| Compound | Symmetry | Case | Method | Calculated Eg (direct) [eV] |
|---|---|---|---|---|
| CH8N4O4S | P-1 | at 0.5 GPa | DD-r2SCANH | 9.546 |